* hafnium zirconium molybdenum oxide (HfZrMoO6) [Cm, monoclinic]: rMS-RPBEl (remark: doubtful: it includes the strain energy of another functional's geometry) formation energy from the elements -2.66 eV/atom
* MgHg4S4Te [I-4m2]: WC (remark: doubtful: it includes the strain energy of another functional's geometry) formation energy from the elements -0.38 eV/atom
* BeCd3SeTe3 [Cm, monoclinic]: r²SCAN formation energy from the elements -0.54 eV/atom
* La3SeO3 [R-3, rhombohedral]: GGA-PBEsol formation energy from the elements -3.08 eV/atom
* zinc tin chloride (ZnSnCl6) [P312, trigonal]: GGA-PBEsol formation energy from the elements -0.96 eV/atom
* Mg2Zn2STe3 [R3m, rhombohedral]: LDA (remark: doubtful: it includes the strain energy of another functional's geometry) formation energy from the elements -0.63 eV/atom
* Mo2GeSe6 [C2/m, monoclinic]: r²SCAN+rVV10 formation energy from the elements -0.50 eV/atom
* ScBiH2ClI3 [P3m1, trigonal]: r²SCAN+D3(BJ) formation energy from the elements -0.89 eV/atom
* Ti2Cu2WRu3 intermetallic [P4mm, tetragonal]: HSE06 formation energy from the elements -0.13 eV/atom
* Ga5B2N5P2 [R3m, rhombohedral]: rev-vdW-DF2 formation energy from the elements 0.04 eV/atom
* cesium potassium lithium antimonide (CsKLiSb) [P21/m, monoclinic]: PET-MAD-S 1.6+D3(BJ) (machine-learned potential) formation energy from the elements -0.62 eV/atom
* silver indium telluride (AgInTe2) [Pna21, orthorhombic]: LDA formation energy from the elements -0.16 eV/atom [observed: AgInTe2 (I-42d): formation enthalpy -123 kJ/mol]
* Hf2Pt3Mn3 intermetallic [Pmmm, orthorhombic]: r²SCAN formation energy from the elements -0.74 eV/atom
* Mg2YSbO6 [R3, rhombohedral]: SevenNet-0 (machine-learned potential) formation energy from the elements -2.54 eV/atom
* nickel palladium silicide (Ni5PdSi3) [Amm2, orthorhombic]: MACE-MPA-0 (machine-learned potential) formation energy from the elements -0.53 eV/atom
* Zr2VCo2Cu [P21/m]: LDA (remark: doubtful: it includes the strain energy of another functional's geometry) formation energy from the elements -0.26 eV/atom
* Cu2SnSiP4 [I-4, tetragonal]: MS0 (remark: doubtful: it includes the strain energy of another functional's geometry) formation energy from the elements -0.02 eV/atom
* nickel ditelluride (NiTe2) [Cmcm, orthorhombic]: PET-OMat-S (machine-learned potential) (remark: doubtful: it includes the strain energy of another functional's geometry) formation energy from the elements -0.18 eV/atom [observed: NiTe2 (P-3m1): formation enthalpy -21 kcal/mol, or -0.304 eV/atom (298 K)]
* AlCoAg14 intermetallic [Cmmm, orthorhombic]: r²SCAN (remark: doubtful: it includes the strain energy of another functional's geometry) formation energy from the elements 0.08 eV/atom
* BaAg2TiTeS2Se [P1]: optB88-vdW (remark: doubtful: it includes the strain energy of another functional's geometry) formation energy from the elements -1.02 eV/atom
* NbV2Sn [Ama2]: r²SCAN formation energy from the elements -0.11 eV/atom
* MnCoNi2Al4 intermetallic [P4/mmm, tetragonal]: RPA@PBEsol (remark: doubtful: it includes the strain energy of another functional's geometry) formation energy from the elements -0.45 eV/atom
* TaAg [Cmme]: MACE-MPA-0 (machine-learned potential) formation energy from the elements 0.12 eV/atom
* CdZn2Se2Te [P3m1]: SevenNet-l3i5 (machine-learned potential) formation energy from the elements -0.58 eV/atom